{"formula": "HfSiC2", "sg": "P63mc", "case": "neutral Si-on-C antisite (next to 1 Hf and 3 Si), 32-atom cell", "xc": "DFT (PBEsol)", "average displacement of first-nearest-neighbor atoms away from the defect site [Å]": 0.293, "max. displacement of host atoms [Å]": 0.740}
{"formula": "NbWC2", "sg": "P4/mmm", "case": "(110) surface, 8.8 Å film", "xc": "DFT (PBE)", "remark": "doubtful: it includes the strain energy of another functional's geometry", "E_surf [J m-2]": 1.17}
{"formula": "Ti₂PdZn intermetallic", "sg": "No. 99", "xc": "DFT (PBE)", "lattice parameter along the a axis [Å]": 3.192, "c-axis lattice parameter [Å]": 6.156, "calculated density [g/cm³]": 7.081, "⟨dNN⟩ [Å]": 2.702, "shortest interatomic distance [Å]": 2.683}
{"formula": "gallium aluminum nitride GaAl₂N₃", "case": "(010)-oriented film, slab thickness ca. 14 Å, Miller indices {110} referred to the underlying cubic lattice", "xc": "revTPSS", "theoretical Eg [eV]": 2.37}
{"formula": "HfTiS₂Se₂", "sg": "No. 6", "xc": "PBE+D3(BJ)", "volume [Å³ per atom]": 21.2}
{"formula": "Ag₂In intermetallic", "sg": "No. 166", "xc": "DFT (PBE)", "average DOS within approximately ±0.2 eV of the Fermi level [states/eV per atom]": 0.331, "avg. Fermi velocity vF [10⁵ m/s]": 11.03}
{"formula": "zirconium tungsten carbide Zr₄WC₅", "sg": "No. 166", "case": "zirconium-site titanium (site 1 of 2), 1 out of 16", "xc": "DFT (r2SCAN)", "remark": "doubtful: it includes the strain energy of another functional's geometry", "substitutional energy [eV]": 0.27}
{"formula": "HgCdSTe", "sg": "No. 115", "case": "cadmium-site gallium, 12.5% Ga doping", "xc": "DFT (r2SCAN)", "lattice parameter along the a axis [Å]": 4.423, "c-axis lattice parameter [Å]": 12.35, "mean distance between the dopant and its 4 nearest neighbours [Å]": 2.501, "volume change per atom [%]": -0.333}
{"formula": "bcc Nb", "case": "(111)-oriented surface, 9.4 Å thick", "xc": "optB88-vdW", "remark": "doubtful: it includes the strain energy of another functional's geometry", "E_surf [J m-2]": 2.58, "experimental value": "Nb (Im-3m): mean surface energy = 2.1 J/m² (high temperature, printed temperature unit doubtful)"}
{"formula": "MnBi intermetallic", "sg": "No. 194", "case": "(101̄0)-oriented surface, 3.7 Å thick", "xc": "DFT (r2SCAN)", "remark": "doubtful", "work function φ [eV]": 4.22}
{"formula": "lead selenide PbSe", "sg": "No. 63", "case": "freestanding sheet, 3-layer slab", "xc": "PBE0@PBE", "theoretical minimum direct band gap [eV]": 2.061, "experimental value": "bulk PbSe (rocksalt, Fm-3m): smallest direct gap = 0.29 eV (300 K, direct)"}
{"formula": "B2 NiAl", "sg": "Pm-3m", "case": "neutral Ni-on-Al antisite, 32-atom cell", "xc": "DFT (r2SCAN)", "average DOS within approximately ±0.4 eV of the Fermi level [states/eV per atom]": 0.463}